ZrSi2 (Cmcm), Sc migration by the vacancy mechanism, on Zr's site, paired with a vacancy of Zr, axes c < a < b by r²SCAN => QTAIM (Bader) net atomic charge of Sc at the saddle point 1.46 e, magnetic moment of Sc at the transition state 0 μB, transition-state relaxation volume 3.8 Å³, minimum Sc-Si distance at the transition state 2.70 Å
Os (#194), Sc on Os's site at the I2 stacking fault on (0001) by r²SCAN => scandium Bader net charge at the nearest site to the fault plane 1.56 e, nearest-neighbour distance of Sc at the site closest to the fault plane 2.775 Å, Q_Bader(Sc), far from the fault 1.53 e, distance between Sc and its closest neighboring atom, far from the fault 2.728 Å, relaxation volume at a bulk-like site far from the fault plane 4.0 Å³